Computed values

At the r2SCAN + dilute-defect thermodynamics with r2SCAN vibrations level, Zr vacancy in Zr4Al3 [P6/mmm] (site of multiplicity 2 and symmetry 6mm) (remark: this method missed its lab check on diffusion in compounds; uses lower magnetic states in which it wasn't relaxed) shows a log10 of the equilibrium concentration per lattice site at 400 °C (stoichiometric crystal) of -16.6, a log10 of the equilibrium concentration per lattice site at 400 °C (0.2 at.% excess Al) of -13.1 and a log10 of the equilibrium concentration per lattice site at 400 °C (0.2 at.% excess Zr) of -20.1.
According to PBE0-D3(BJ)//ωB97X-D3(BJ), gaseous RhOCl (name: chlorooxorhodium) (remark: not checked against measurements) has a vertical ionization energy of 10.02 eV, a vertical electron affinity of 2.36 eV, an adiabatic electron affinity of 2.91 eV and an anion vertical detachment energy of 3.17 eV.
At the rev-vdW-DF2 level, Si in place of one Ti atom 1.3 Å below the Si-terminated C49-TiSi2(021) surface (axes a < c < b, Si relaxes off the site) (remark: this method missed its lab check on pure metals; the real surface would probably be partly covered by its own adatoms) shows a substitution energy (Si taken from solid Si, Ti returned to solid Ti) of 2.90 eV.
According to r²SCAN, substitutional As on the Si sublattice at the (211) twin boundary in C11b MoSi2 (solute at the most compressed Si site of the GB, 1 atom per 0.85 nm²) (remark: not checked against measurements) has a segregation energy from a substitutional site in bulk MoSi2 (negative if bound) of 0.10 eV.
According to PBEsol ΔSCF on r2SCAN+rVV10 geometries, an F atom (bonded to Mo, and to In of the surface; one of 2 alike) of intact adsorbed MoF6 on am-InGaZnO4 with a surface OH concentration of 6.9 per nm² (adsorbed at an areal density of 0.86/nm²) (remark: its lab check passed, but had no case like this; one small patch, and a learned potential made the glass; the surface is metastable, as it has a lower form; at best metastable, as a reacted form is lower; a bond of the surface opens) has a core-level F 1s binding energy (from the vacuum level of the adsorbate-free surface, calibrated to one measured line) of 689.30 eV.
At the r2SCAN on HSE06 geometries level, Zr on Si's site next to a vacancy of O in α-quartz SiO2 [P3221] (charge -1, spin 1/2, about C1 symmetry, nucleus: O with 2 Si at 1.60 to 1.68 Å, 3.91 Å from the atom with the most spin) shows a quadrupole coupling eQVzz/h of ¹⁷O of -4.65 MHz and a net spin on the atom (in its Voronoi cell) of 0.018 electrons.
At the a mean-field microkinetic model on r2SCAN+rVV10//rev-vdW-DF2 (worse than guessing on published processes) level, thermal-mode ALD of WSi2, step 1 WCl5, step 2 Si3H8, on the Si-terminated tetragonal WSi2(112) growth surface (doses: 10 Pa for 2 s then 100 Pa for 10 s, with 5 s purges) (remark: this model missed its lab check; some by-products' volatility is assumed; saturation is unsure, as dense layers rebuild the surface; no growth of WSi2; that may be false, as this functional puts deposition too far uphill; the amount may depend on the film's assumed reach) shows a net Si growth per cycle (300 °C) of 0.00 atoms/nm² and a net W growth per cycle (300 °C) of 0.00 atoms/nm².
According to rev-vdW-DF2, scission of surface-bound CH3CHCH2N(CH3)CH3 into surface-bound CH3CHCH2 and N(CH3)2 on the Al termination of θ-CuAl2(001) (remark: not checked against measurements) has a reaction energy (each species adsorbed separately) of -0.30 eV.